DFT results

Formula & Symmetry & Method & Electron mass (along c) [m_e] & Electron mass (along a) [m_e] \\
\hline
C5H9N2O8Y & C2221 & r2SCAN+rVV10 & 3.1 & 6.7 \\